Computed values

With r2SCAN, we obtain for ScMgCo4 (F-43m) an avg. Bader charge (Sc) of 1.48 e, an avg. Bader charge (Mg) of 1.56 e and an avg. Bader charge (Co) of -0.76 e.
With r2SCAN, we obtain for cubic praseodymium dihydride an avg. Bader charge (Pr) of 1.61 e and an avg. Bader charge (H) of -0.80 e.
With r²SCAN+rVV10, we obtain for I2NbTe2 (C2/m) an avg. Bader charge (Nb) of 1.32 e, an avg. Bader charge (Te) of -0.19 e and an avg. Bader charge (I) of -0.48 e.
With r2SCAN, we obtain for F6HHgK (P-1) an avg. Bader charge (K) of 0.93 e, an avg. Bader charge (Hg) of 1.92 e, an avg. Bader charge (H) of 0.73 e and an avg. Bader charge (F) of -0.60 e.
Calculations on AlIr2Zr2 (Immm) with r2SCAN yield an avg. Bader charge (Zr) of 1.67 e, an avg. Bader charge (Ir) of -2.54 e and an avg. Bader charge (Al) of 1.75 e.
Calculations on AgAu3Zr4 (P4mm) with r2SCAN yield an avg. Bader charge (Zr) of 0.99 e, an avg. Bader charge (Ag) of -0.62 e and an avg. Bader charge (Au) of -1.12 e.
Calculations on CaGaPdSn (R3m) with r2SCAN yield an avg. Bader charge (Ca) of 1.40 e, an avg. Bader charge (Pd) of -1.07 e, an avg. Bader charge (Ga) of -0.08 e and an avg. Bader charge (Sn) of -0.25 e.
With r2SCAN, we obtain for sodium magnesium phosphate (Pnma) an avg. Bader charge (Na) of 0.88 e, an avg. Bader charge (Mg) of 1.78 e, an avg. Bader charge (P) of 3.87 e and an avg. Bader charge (O) of -1.63 e.
Calculations on Rh2Sc (Fd-3m) with r2SCAN yield an avg. Bader charge (Sc) of 1.62 e and an avg. Bader charge (Rh) of -0.81 e.
With r²SCAN+rVV10, we obtain for P3Sr5 (C2/m) an avg. Bader charge (Sr) of 1.26 e and an avg. Bader charge (P) of -2.10 e.
Calculations on Br4HK5 (I4/mmm) with r²SCAN+rVV10 yield an avg. Bader charge (K) of 0.83 e, an avg. Bader charge (H) of -0.81 e and an avg. Bader charge (Br) of -0.84 e.
With r2SCAN, we obtain for CsCu3S5Sc2 (Cmcm) an avg. Bader charge (Cs) of 0.78 e, an avg. Bader charge (Cu) of 0.49 e, an avg. Bader charge (Sc) of 1.85 e and an avg. Bader charge (S) of -1.19 e.
With r2SCAN, we obtain for CuIrS4 (P2_1/c) an avg. Bader charge (Cu) of 0.63 e, an avg. Bader charge (Ir) of 0.58 e and an avg. Bader charge (S) of -0.30 e.
Calculations on MgNb2Ru3 (P4/mmm) with r2SCAN yield an avg. Bader charge (Mg) of 1.58 e, an avg. Bader charge (Nb) of 1.25 e and an avg. Bader charge (Ru) of -1.36 e.
With r²SCAN+U, we obtain for TlMg4Mn6O15 (R32) an avg. Bader charge (Tl) of 0.83 e, an avg. Bader charge (Mg) of 1.76 e, an avg. Bader charge (Mn) of 1.89 e and an avg. Bader charge (O) of -1.28 e.
Calculations on AgAlAu4Zn2 (R-3m) with r2SCAN yield an avg. Bader charge (Ag) of 0.17 e, an avg. Bader charge (Au) of -0.85 e, an avg. Bader charge (Zn) of 0.62 e and an avg. Bader charge (Al) of 1.98 e.
Calculations on CrFe5Ir6 (Immm) with r2SCAN yield an avg. Bader charge (Cr) of 1.06 e, an avg. Bader charge (Fe) of 0.77 e and an avg. Bader charge (Ir) of -0.82 e.
With r²SCAN+U, we obtain for Cl2CuFK (I4/mcm) an avg. Bader charge (K) of 0.87 e, an avg. Bader charge (Cu) of 1.21 e, an avg. Bader charge (Cl) of -0.67 e and an avg. Bader charge (F) of -0.74 e.
With r2SCAN, we obtain for Au4Ga4Sc3 (Immm) an avg. Bader charge (Sc) of 1.61 e, an avg. Bader charge (Au) of -1.11 e and an avg. Bader charge (Ga) of -0.09 e.
Calculations on BaLaPtTe3 (Cmcm) with r²SCAN+rVV10 yield an avg. Bader charge (Ba) of 1.38 e, an avg. Bader charge (La) of 1.68 e, an avg. Bader charge (Pt) of -0.67 e and an avg. Bader charge (Te) of -0.80 e.
With r2SCAN, we obtain for AgAuO2 (I4_122) an avg. Bader charge (Ag) of 0.74 e, an avg. Bader charge (Au) of 1.02 e and an avg. Bader charge (O) of -0.88 e.
Calculations on CsCuIF (P3m1) with r²SCAN+rVV10 yield an avg. Bader charge (Cs) of 0.86 e, an avg. Bader charge (Cu) of 0.48 e, an avg. Bader charge (I) of -0.50 e and an avg. Bader charge (F) of -0.84 e.
With r²SCAN+rVV10, we obtain for CuTe8Zr4 (F-43m) an avg. Bader charge (Cu) of 0.24 e, an avg. Bader charge (Zr) of 1.75 e and an avg. Bader charge (Te) of -0.91 e.
With r2SCAN, we obtain for Ca2MgPd2 (P4/mbm) an avg. Bader charge (Ca) of 1.33 e, an avg. Bader charge (Mg) of 1.02 e and an avg. Bader charge (Pd) of -1.84 e.
Calculations on Pt2NiIn (P4/mmm) with r2SCAN yield an avg. Bader charge (Pt) of -0.63 e, an avg. Bader charge (Ni) of 0.26 e and an avg. Bader charge (In) of 1.01 e.
With r2SCAN, we obtain for Al3CeCu2 (P6/mmm) an avg. Bader charge (Ce) of 1.38 e, an avg. Bader charge (Cu) of -1.55 e and an avg. Bader charge (Al) of 0.57 e.
With r²SCAN+rVV10, we obtain for C14H12ClNO (Pc) an avg. Bader charge (C) of 0.11 e, an avg. Bader charge (H) of 0.11 e, an avg. Bader charge (O) of -1.21 e, an avg. Bader charge (N) of -1.34 e and an avg. Bader charge (Cl) of -0.27 e.
With r2SCAN, we obtain for Ge4Ni2Y3 (C2/m) an avg. Bader charge (Y) of 1.73 e, an avg. Bader charge (Ni) of -0.75 e and an avg. Bader charge (Ge) of -0.92 e.
With r2SCAN, we obtain for GaIrPdZn (P4mm) an avg. Bader charge (Ir) of -0.86 e, an avg. Bader charge (Pd) of -0.48 e, an avg. Bader charge (Zn) of 0.56 e and an avg. Bader charge (Ga) of 0.78 e.
Calculations on O4VW (P-1) with r²SCAN+U yield an avg. Bader charge (V) of 1.99 e, an avg. Bader charge (W) of 2.89 e and an avg. Bader charge (O) of -1.22 e.
Calculations on MnSb2Se6Tl3 (C2/m) with r²SCAN+rVV10 yield an avg. Bader charge (Tl) of 0.54 e, an avg. Bader charge (Mn) of 1.18 e, an avg. Bader charge (Sb) of 1.03 e and an avg. Bader charge (Se) of -0.81 e.
With r2SCAN, we obtain for GaIrSr (P-6m2) an avg. Bader charge (Sr) of 1.40 e, an avg. Bader charge (Ir) of -1.51 e and an avg. Bader charge (Ga) of 0.12 e.